First-principles data

Task: estimate the PBEsol result for the (100) surface of orthorhombic TiZr$_2$N in #71 (6.6 Å film).
Answer: specific surface energy 2.4 J/m²

Task: estimate the HSE06 result for a Mg dopant on an Ag site in tetragonal Ga$_4$CuAg in #123 (1 in 4).
Answer: electronic DOS in a window of about ±0.4 eV centered on the Fermi energy 0.261 states/eV per atom

Q: What does r2SCAN give for a Bi dopant on a Sb site in tetragonal Sc$_2$Y$_2$CSb$_2$ in #139 (1 in 10)?
A: The lattice constant a is 4.496 Å, the c lattice constant is 15.71 Å, the ⟨d⟩ from the doped site to its 9 NNs is 3.197 Å and the ΔV/V (per-atom volumes) is 0.413 %.

Task: estimate the PBEsol result for a Hf dopant on a Ca site in orthorhombic IrLaCa in #62 (1 in 8).
Answer: substitution energy 0.6 eV

Q: What does r2SCAN give for the (010) surface of FrCuAs in C2/m (8.3 Å film)?
A: The ⟨d$_{NN}$⟩ is 2.701 Å, the film thickness measured between the outermost atomic centers is 6.661 Å and the shortest interatomic distance d$_{min}$ is 2.217 Å.

Q: What does PBEsol give for monoclinic Mo$_4$MgCa$_3$O$_{16}$ in #5?
A: The formation energy per atom is -2.5 eV/atom.

Q: What does PBEsol give for the (10$\bar{1}$0) surface of hexagonal Sn$_2$RuLa$_6$ in #189 (7.3 Å film)?
A: The specific surface energy is 1.0 J/m².

Q: What does PET-OMat-S (machine-learned potential) give for a Sc dopant on a Zr site in tetragonal Pd$_9$Zr$_2$Ge in #123 (1 in 4)?
A: The substitution energy is -0.3 eV.

Q: What does PBEsol give for a neutral K vacancy in orthorhombic KB$_3$H$_8$ in #63 (72-atom cell, from the pure elements)?
A: The ΔE$_f$ is 4.9 eV.

Task: estimate the r2SCAN+D3(BJ)-ATM result for the (100) surface of orthorhombic Ga$_2$CuAsSe$_2$ in #36 (11.9 Å film).
Answer: E$_{vac}$ − E$_{CBM}$ 3.8 eV

Q: What does PBEsol give for the (010) surface of monoclinic ZnHgSSe in #6 (18.1 Å film)?
A: The calculated energy band gap is 0.8 eV.

Q: What does PET-OMat-S (machine-learned potential) give for Pt5PdNi6 in Immm?
A: The incompressibility is 206 GPa.

Task: estimate the r2SCAN result for Sn substituting for In (site 1 of 5) in In5AlP2As4 in P1 (1 in 15).
Answer: lattice constant a 4.224 Å, b lattice parameter 8.473 Å, c lattice constant 9.450 Å, ⟨d⟩ from the doped site to its 4 NNs 2.626 Å and ΔV/V (per-atom volumes) 0.967 %

Task: estimate the PBEsol result for a neutral Se vacancy (site 6 of 6) in rhombohedral Cd$_7$Se$_6$Te in #160 (42-atom cell, from the pure elements).
Answer: ΔE$_f$ 2.7 eV

Task: estimate the PBEsol result for Ti3AlIr4Co16 in P-43m.
Answer: average volume per atom 12 Å^3/atom

Task: estimate the PBEsol result for a Cu dopant on a Ni site (site 3 of 4) in tetragonal Ni$_4$PdPtFe$_6$ in #99 (12.5% Cu).
Answer: electronic DOS in a window of about ±0.4 eV centered on the Fermi energy 0.807 states/eV per atom, near-E$_F$ spin polarization -46.38 %, total spin moment m$_s$ of the cell 38.17 μB and maximum site-projected spin moment 2.751 μB